Computed values

Be2CN3Rb (No. 38) was studied in HSE06 hybrid DFT, where its calculated minimum direct band gap equals 2.74 eV.